## Ir (space group Fm-3m), cleavage through a sheet of Ge on Ir sites in the (111) plane, 3.91 Ge per nm² or 1 per 4 primitive cells of the plane, neutral cell, cut between atomic planes 2.22 Å apart
PBEsol on rescaled r2SCAN geometries results
remark: the same calculation in r2SCAN missed its lab check
change in relaxed ideal work of fracture per Ge atom (energy at the new surface minus that in the bulk, negative if embrittling): -1.12 eV
relative change in relaxed work of separation with respect to the pure crystal: -13.2 %

## amorphous indium gallium zinc oxide with an atomic ratio of In:Ga:Zn = 3:1:2, Ga atom (with a share of the trapped electrons; neighbours O at 1.90, 1.91 and 1.92 Å; nearest metal In at 2.63 Å; 1.53 Å from the defect) at an O vacancy with one H 2.8 Å away (charge -1; as H on metal; the missing O was bonded to 1 In, 1 Ga and 2 Zn; the metals nearest to the vacant site are Ga at 1.5 Å, In at 1.8 Å, Zn at 2.7 Å, Zn at 2.9 Å and Zn at 3.0 Å)
LAK on r2SCAN geometries results
remark: such values missed their lab check; a learned potential made the glass; it may ionize in a larger cell; metals trap two of the electrons, and in HSE06 such forms are almost never as stable as charge +1
⁷¹Ga quadrupole coupling C_Q (eQV_zz/h): -24.0 MHz
EFG asymmetry parameter η: 0.55

## V_O near the interfaces of a Hf₀.₅Zr₀.₅O₂/SiO₂ bilayer on Si(001), 1.0 Å into the amorphous SiO2 from interface 4, the lower (001) face of Si against SiO2, at a site bonded to 2 Si, Fermi level at the VBM of Si, against O2 molecules
HSE06 hybrid DFT results
remark: one site in one model; not checked against measurements
E_f (q = +1): 5.94 eV
E_f (q = 0): 4.93 eV

## one Se atom on free-standing graphene with a trivacancy
r2SCAN+rVV10 results
remark: r2SCAN+rVV10 missed the one such barrier measured; bonds of the sheet break open; only between two bound sites, not for getting free; assumes that the spin changes freely
energy barrier for passing through the sheet from the landing site: 0.92 eV

## amorphous indium gallium zinc oxide with an atomic ratio of In:Ga:Zn = 2:1:1, O atom (bonded to 1 In and 3 Ga; 3.14 Å from the defect) at two interstitial H from a split H2 (charge 0; as one H on metal and a hydroxyl; the metals nearest to either H are In at 1.7 Å, Zn at 2.5 Å, Ga at 2.6 Å, In at 2.6 Å and Ga at 3.0 Å)
r2SCAN meta-GGA results
remark: not checked against measurements; a learned potential made the glass; the structure isn't a minimum in HSE06; with the core hole its sign may differ
initial-state O 1s core-level shift (CLS) from the mean O binding energy in the defect-free film: -0.09 eV
initial-state O 1s core-level shift (CLS) from the same atom's binding energy in the pristine structure: -0.13 eV

## an extra O atom in amorphous Cu50Ta50, in one cell, at the highest saddle of the easiest endless path, with nearby atoms Ta 2.00, Ta 2.01, Ta 2.04, Ta 2.13 Å away, without zero-point energy
r2SCAN meta-GGA results
remark: not checked against measurements; for H in metallic glasses such barriers are mostly above the measured ones; a learned potential made the glass
overall activation barrier per atom for permeation from triplet O₂ in the gas phase: -2.63 eV
diffusion energy barrier: 1.45 eV

## zinc-blende ZnS, Bi_Zn
DD-RSH-CAM results
remark: a further charge may be stable
most positive stable charge state: 1 e
minimum stable charge state: -1 e

## Bi substituted at the Mo position in non-crystalline Mo₂C, mean over sites
PBEsol on r2SCAN geometries results
remark: not checked against measurements; a learned potential made the glass
site-substitution energy against elemental bulk Bi and Mo: 2.78 eV

## Nb(110) + 9.8 S/nm² (adsorbed on the bare surface), 0.92 nm² cell
r2SCAN+rVV10 results
remark: a rebuilt layer, which a real surface needn't reach; from a provisional projection
initial (pre-modification) average ICOHP of the surviving Nb–Nb back bonds of a lifted surface Nb that gains 6 S from the added atoms: -2.16 eV
post-modification mean ICOHP of intact back-bonds to Nb, for lifted surface Nb bonded to 6 added S: -1.20 eV

## H loss from RuH₂(PF₃)₄* to give RuH(PF₃)₄* and H* on the Al-terminated (100) facet of RuAl already carrying 14.9 Al adatoms per nm², 1.61 nm² cell
RPBE//rev-vdW-DF2 results
remark: the layer is metastable; the reactant is unbound in this method, so this means little
reaction barrier measured from the adsorbed reactant: 0.24 eV

## 4H-silicon carbide, Si_C–Fᵢ, on the quasi-cubic site of C, net spin 0 μB at charge +3 and 1 μB at charge +2
HSE06 hybrid DFT results
remark: one charge is never the lowest (negative U); such values missed their lab check
Franck–Condon relaxation energy in charge state +3 after a vertical transition from charge state +2: 1.55 eV
Huang–Rhys factor for lattice relaxation after the charge-state change +2 → +3, evaluated in charge state +3: 32
accepting-mode phonon energy ħΩ for charge state +3, along the +3/+2 configuration coordinate: 46 meV
accepting-mode phonon energy ħΩ for charge state +2, along the +3/+2 configuration coordinate: 38 meV

## zircon (ZrSiO₄), P_Si–P_Si, charge 0
r2SCAN meta-GGA results
remark: such values missed their lab check, which had only other elements
Zr 3d XPS binding energy shift from the pristine host (initial-state approximation, one atom 2.6 Å away from the defect center): 0.20 eV
Zr 3d XPS binding energy shift from the pristine host (initial-state approximation, one atom 3.3 Å away from the defect center): -0.66 eV
Zr 3d XPS binding energy shift from the pristine host (initial-state approximation, one atom 3.6 Å away from the defect center): -0.46 eV